{"formula": "tetragonal BaCaCoMnO5", "sg": "I4/mmm, no. 139", "xc": "DFT-PBEsol", "remark": "doubtful", "mixing energy relative to BaCaMn2O5 and BaCaCo2O5 in the P4/mmm structure [meV atom⁻¹]": -11.87}